| Crystal | Case | Functional | Remark | Atomic charge of Al from Bader analysis [e] | Displacement of the Al atom away from the surface [Å] | Shortest Al–surface bond length [Å] | Remaining surface coordination of the Al atom, ligands excluded |
|---|---|---|---|---|---|---|---|
| fluorinated α-Al2O3(0001), with 15.3 F per nm² | top Al atom (originally bonded to 3 O and 3 F) carrying 1 Cl (the surface has 1 F fewer), 1.37 nm² cell | r²SCAN+rVV10 | - | 2.60 | 0.04 | 1.76 | 5 |
| amorphous AlF3 | top Al atom (originally bonded to 5 F) carrying 1 I (the surface has 1 F fewer), 1.39 nm² cell | r²SCAN+rVV10 | one site of one small amorphous model | 2.56 | 0.03 | 1.80 | 4 |